DFT results

- ZnPd₂Mg₄ in P4/mmm, #123: r2SCAN average QTAIM atomic volume of Mg 6.8 Å³, average QTAIM atomic volume of Pd 38.3 Å³, average QTAIM atomic volume of Zn 22.9 Å³
- forsterite (Mg2SiO4) in Pnma: r2SCAN average QTAIM atomic volume of Mg 4.7 Å³, average QTAIM atomic volume of Si 2.8 Å³, average QTAIM atomic volume of O 15.0 Å³